Simulation summary

CrFe<sub>4</sub>Rh (space group F-43m) (under biaxial strain of +1.5% in the (001) plane) was studied in SevenNet-0 (machine-learned potential), where its strain energy equals 3.698 meV/atom and its mean biaxial stress (tension positive) equals 3.370 GPa. SiGe4C3 (space group I-42m) (+4.5% biaxial strain in the (100) plane, other dimensions held) was studied in r2SCAN, where its strain energy equals 55.19 meV/atom and its mean biaxial stress (tension positive) equals 12.74 GPa. Bi<sub>3</sub>As<sub>5</sub>Te<sub>6</sub> (space group Pm) (under biaxial strain of +2% in the (001) plane) was studied in MACE-MPA-0+D3(BJ) (machine-learned potential), where its strain energy equals 3.737 meV/atom and its mean biaxial stress (tension positive) equals 1.067 GPa. In<sub>7</sub>PAs<sub>4</sub>Sb<sub>2</sub> (space group R3m) (biaxially strained by +4.5% in the (10-10) plane, cell otherwise fixed) was studied in PBEsol, where its strain energy equals 40.93 meV/atom and its mean biaxial stress (tension positive) equals 4.465 GPa. Within r2SCAN, U<sub>4</sub>Ir<sub>4</sub>TlIn (space group P4/m) (under biaxial strain of +0.75% in the (001) plane) (remark: doubtful) is found to have a strain energy of 1.076 meV/atom and a mean biaxial stress (tension positive) of 1.171 GPa. Within MACE-MPA-0+D3(BJ) (machine-learned potential), Zr4N2O5 (space group I4cm) (+2% biaxial strain in the (110) plane, other dimensions held) is found to have a strain energy of 14.48 meV/atom and a mean biaxial stress (tension positive) of 9.065 GPa. Within r²SCAN+D3(BJ), TiSe<sub>3</sub> (space group Cmcm) (biaxially strained by +2.4% in the (010) plane, cell otherwise fixed) is found to have a strain energy of 9.595 meV/atom and a mean biaxial stress (tension positive) of 2.958 GPa. HfMo<sub>3</sub>N<sub>4</sub> (space group C2/m) (ε_[001] = -1%, uniaxial) was studied in PET-OMAD-S (machine-learned potential), where its strain energy equals 1.234 meV/atom and its uniaxial normal stress (compression negative) equals -3.957 GPa. Within MACE-MPA-0 (machine-learned potential), LaMn2Si2N (space group Cmmm) (+0.5% uniaxial strain along [100]) is found to have a strain energy of 0.291 meV/atom and a uniaxial normal stress (compression negative) of 1.286 GPa. hexagonal β-CuCNS (shear strain of +3.38% between the [0001] and [11-20] directions) was studied in SevenNet-l3i5 (machine-learned potential), where its strain energy equals 0.434 meV/atom and its shear stress equals 0.237 GPa. MgCdGe (space group F-43m) (+1.5% uniaxial strain along [111]) was studied in HSE06, where its strain energy equals 1.053 meV/atom and its uniaxial normal stress (compression negative) equals 1.423 GPa. SrB<sub>6</sub> (space group Pm-3m) (ε_[110] = -1.5%, uniaxial) was studied in r2SCAN, where its strain energy equals 1.809 meV/atom and its uniaxial normal stress (compression negative) equals -3.608 GPa. Ca<sub>2</sub>Al<sub>2</sub>Te<sub>5</sub> (space group P-3m1) (under biaxial strain of -1.6% in the (0001) plane) was studied in PET-OMAD-S+D3(BJ) (machine-learned potential), where its strain energy equals 3.094 meV/atom and its mean biaxial stress (tension positive) equals -1.014 GPa. Within SevenNet-l3i5 (machine-learned potential), GaZnPdIr2FeTi2 (space group I212121) (-1.2% [100] uniaxial strain) (remark: doubtful: it relaxed to a cell whose proportions differ from the given one's by over 8%) is found to have a strain energy of 0.273 meV/atom and a uniaxial normal stress (compression negative) of -0.596 GPa. Co8NiAg (space group P3m1) (+1% biaxial strain in the (11-20) plane) was studied in EAM (force field), where its strain energy equals 1.811 meV/atom and its mean biaxial stress (tension positive) equals 2.488 GPa. Within SevenNet-0 (machine-learned potential), an atomically thin sheet of CdSn<sub>5</sub>O<sub>6</sub> (in-plane ε<sub>xx</sub> = ε<sub>yy</sub> = -0.8%) is found to have a strain energy of 0.922 meV/atom and an average in-plane stress (tensile positive) of -0.482 N/m. chalcopyrite ZnGeAs<sub>2</sub> (under biaxial strain of +1% in the (100) plane) was studied in PBEsol, where its strain energy equals 1.205 meV/atom and its mean biaxial stress (tension positive) equals 1.033 GPa. Fe<sub>2</sub>CoMn<sub>3</sub> (space group P2/m) (under biaxial strain of -0.5% in the (010) plane) was studied in MEAM (force field), where its strain energy equals 0.469 meV/atom and its mean biaxial stress (tension positive) equals -1.301 GPa. Within vdW-DF-cx, AlNbO<sub>4</sub> (space group P2<sub>1</sub>2<sub>1</sub>2) (under biaxial strain of -0.5% in the (100) plane) is found to have a strain energy of 0.533 meV/atom and a mean biaxial stress (tension positive) of -1.686 GPa. Within PBEsol, Sn<sub>6</sub>S<sub>2</sub>PoTe<sub>3</sub> (space group C2/m) (uniaxial [010] strain of +2.25%, laterally clamped) is found to have a strain energy of 3.590 meV/atom and a uniaxial normal stress (compression negative) of 1.730 GPa. Ga4AlAs3Sb2 (space group Imm2) (-0.75% biaxial strain in the (100) plane) was studied in r2SCAN, where its strain energy equals 1.307 meV/atom and its mean biaxial stress (tension positive) equals -1.071 GPa. Ca<sub>2</sub>Au<sub>5</sub>Al<sub>2</sub> (space group P4/mmm) (under biaxial strain of -1% in the (100) plane) was studied in r2SCAN, where its strain energy equals 1.915 meV/atom and its mean biaxial stress (tension positive) equals -1.369 GPa. Ca<sub>3</sub>GeO (space group Imma) (ε_[100] = -1%, uniaxial) was studied in PET-OMat-S+D3(BJ) (machine-learned potential), where its strain energy equals 0.800 meV/atom and its uniaxial normal stress (compression negative) equals -1.258 GPa. CaSnC<sub>2</sub>O<sub>6</sub> (space group R-3) (under biaxial strain of +1.5% in the (0001) plane) was studied in r2SCAN, where its strain energy equals 1.779 meV/atom and its mean biaxial stress (tension positive) equals 1.554 GPa. MnPt4CoNi3 (space group Imm2) (+3% biaxial strain in the (001) plane) was studied in MACE-MPA-0 (machine-learned potential), where its strain energy equals 25.04 meV/atom and its mean biaxial stress (tension positive) equals 9.572 GPa. B20 CrGe (ε_[111] = +1.5%, uniaxial) was studied in r2SCAN (remark: doubtful), where its strain energy equals 1.701 meV/atom and its uniaxial normal stress (compression negative) equals 2.825 GPa. Within PBEsol, Ga<sub>5</sub>Al<sub>2</sub>Sb<sub>7</sub> (space group I-4m2) (uniaxial [001] strain of +2.4%, laterally clamped) is found to have a strain energy of 3.912 meV/atom and a uniaxial normal stress (compression negative) of 1.891 GPa. Within PBEsol, Ag<sub>4</sub>Tl<sub>4</sub>S<sub>6</sub>TeSe (space group P1) (uniaxial [001] strain of +3.6%, laterally clamped) is found to have a strain energy of 7.791 meV/atom and a uniaxial normal stress (compression negative) of 2.652 GPa. cubic SrTiO<sub>3</sub> (under biaxial strain of +1.2% in the (111) plane) was studied in mBEEF, where its strain energy equals 3.584 meV/atom and its mean biaxial stress (tension positive) equals 4.441 GPa. Within vdW-DF2, orthorhombic inverse perovskite Ca<sub>3</sub>SiO (space group Pnma) (ε_[100] = -2.25%, uniaxial) is found to have a strain energy of 3.587 meV/atom and a uniaxial normal stress (compression negative) of -2.339 GPa. Within LDA, chalcopyrite ZnSnSb<sub>2</sub> (ε_[100] = +3%, uniaxial) is found to have a strain energy of 3.978 meV/atom and a uniaxial normal stress (compression negative) of 1.460 GPa. Within MACE-MPA-0 (machine-learned potential), CdZnO<sub>2</sub> (space group P3m1) (ε_[1-100] = -1%, uniaxial) is found to have a strain energy of 0.359 meV/atom and a uniaxial normal stress (compression negative) of -0.791 GPa.